According to r2SCAN+rVV10, the Nb4Ba4Cs5O16 (001) surface in #2 has a surface energy of 0.19 J m⁻². According to DFT (r2SCAN), the Cu2Ni3Sc (20-21) surface in #186 (spin polarisation off) has a surface energy of 2.01 J m⁻². According to DFT (r2SCAN), Pt9Sc10 in #87 has a shear modulus μ of 50 GPa and a modulus of elasticity in tension of 134 GPa. At the r2SCAN+rVV10 level, Nb3HfSe2 in #8 shows a shear modulus μ of 51 GPa and a modulus of elasticity in tension of 130 GPa. According to DFT (r2SCAN), Pd2Lu in #139 has a volume per atom of 18.1 A^3/atom. According to hybrid DFT (HSE06), Tl2Zn3Mo6O16 in R-3m has a theoretical energy band gap of 2.47 eV. At the DFT (r2SCAN) level, Pt5Pd2Ni2 in #139 shows a compression modulus of 231 GPa. At the r2SCAN+rVV10 level, tantalum oxytribromide in #136 shows a crystallographic density D_x of 5.63 g/cm3, an energy above the lowest-energy combination of other phases of -8 meV/atom and a cohesive energy of 4.78 eV/atom. According to DFT (r2SCAN), Mo6Sc2CuBiO24 in #4 has a crystallographic density D_x of 3.91 g/cm3, an energy above the lowest-energy combination of other phases of 31 meV/atom and a cohesive energy of 5.61 eV/atom. According to hybrid DFT (HSE06), Zn2SiS4 in #121 has a theoretical minimum direct energy gap of 4.28 eV, a crystallographic density D_x of 3.23 g/cm3 and an energy above the lowest-energy combination of other phases of 18 meV/atom. At the r2SCAN+rVV10 level, TiPbO4 in #13 shows a compression modulus of 178 GPa. At the DFT (r2SCAN) level, AcRuO3 in Pnma shows a magnetization M of 0.20 μB/atom.